compound	symmetry	case	theory	remark	lowest zone-center optical phonon frequency (negative if imaginary) [cm-1]
YPtSn	F-43m	-	DFT-HSE06	-	100.4
monoclinic FeAuBi4	P2/m	-	SevenNet-l3i5 (machine-learned potential)	-	34.53
tetragonal YPt5As	P4/mmm	-	DFT-PBEsol	-	81.79
tetragonal KGaPbS4	I-4	-	PBEsol+D3(BJ)	-	58.58
β-USi2	P6/mmm	+1% biaxial strain in the (10-10) plane	DFT-PBEsol	-	178.2
cubic CaSiSe3	Pm-3m	-	GAM	-	-153.0
trigonal PbFe2F6	P-31m	-	SevenNet-l3i5 (machine-learned potential)	doubtful: it relaxed to a cell whose proportions differ from the given one's by over 8%	77.29
monoclinic Mg2MoO4	C2/c	-	PET-OMat-S+D3(BJ) (machine-learned potential)	-	140.8
monoclinic Ga3Te2Se2	C2/m	-	PET-OMat-S (machine-learned potential)	-	-45.54
tetragonal Nb2Ir2GaBi	I-42d	-	MACE-MPA-0 (machine-learned potential)	-	80.28
cubic LaCu7O12	Im-3	-	MACE-MPA-0 (machine-learned potential)	-	114.3
tetragonal CuFeSb	P4/nmm	-	DFT-PBEsol	-	89.56
monoclinic ordered Sn1.5Si1.5P4	Pm	-	PET-OMAD-S (machine-learned potential)	-	-157.2
hexagonal ZrCoSi	P63mc	-	PET-OMat-S (machine-learned potential)	-	102.3
cubic CH4	I-43m	at 0.5 GPa	vdW-DF	-	262.3
SnS2	-	sheet	SevenNet-0 (machine-learned potential)	-	168.8